DFT results

HoPdSb in Pnma, #62
functional: DFT (r2SCAN)
shear modulus: 42 GPa
Young's modulus: 110 GPa

Hf8Tl2Al2N5 in P-3m1, #164
functional: DFT (r2SCAN)
shear modulus: 93 GPa
Young's modulus: 232 GPa

Zr(TeO3)2 in P2_1/c, #14
functional: DFT (r2SCAN)
shear modulus: 21 GPa
Young's modulus: 52 GPa

NbSn2 in Fddd, #70
functional: DFT (r2SCAN)
shear modulus: 49 GPa
Young's modulus: 128 GPa

La2Cu2O5 in Pbam, #55
functional: r2SCAN+U
shear modulus: 59 GPa
Young's modulus: 154 GPa

Zr2BC in R-3m, #166
functional: DFT (r2SCAN)
shear modulus: 107 GPa
Young's modulus: 271 GPa

Hf4Zr12C15 in Im-3m, #229
functional: DFT (r2SCAN)
shear modulus: 170 GPa
Young's modulus: 406 GPa

LiMgInTe3 in Cc, #9
functional: DFT (r2SCAN)
shear modulus: 12 GPa
Young's modulus: 31 GPa